First-principles data

[r²SCAN] Cl solute occupying a host-atom site in the Σ5 (210)/[001] symmetric tilt GB of fcc Cu, Cl boundary coverage Γ = 1/(0.14 nm²), extension normal to the boundary at 0 K with the in-plane lattice clamped, bicrystal with 30 sites, least width 3.6 Å and 12 Å between adjacent boundaries, its length with clean boundaries defining zero strain (remark: a rearranged structure's, as it gave way in part first, so it may depend much on the loading steps): distance between the Cl-Cu neighbours that the load stretches most (at the highest stress) = 5.07 Å, radius of the biggest void at the stress peak, to the nearest nucleus = 2.6 Å, maximum lateral displacement between neighbouring atoms at peak stress = 2.3 Å